DFT results

rev-vdW-DF2 predicts that Ru(C2H4)* → Ru* + C2H4* on the Ru(0001) surface has a Ru-C distance in the transition state (breaking bond) of 2.25 Å, a magnitude of the transition state's imaginary frequency (rigid slab) of 90 cm-1, a net Bader charge on the adsorbate in the transition state of -0.30 e and a zero-point correction to the forward barrier of -0.02 eV. rev-vdW-DF2 predicts that the bond scission of adsorbed Ru(CH3)Cl3 that gives RuCl3* and CH3* on the Al-terminated (100) surface of RuAl (remark: further bonds break past the saddle) has a Ru-C distance in the transition state (breaking bond) of 2.82 Å, a magnitude of the transition state's imaginary frequency (rigid slab) of 47 cm-1, a net Bader charge on the adsorbate in the transition state of -3.00 e and a zero-point correction to the forward barrier of -0.05 eV.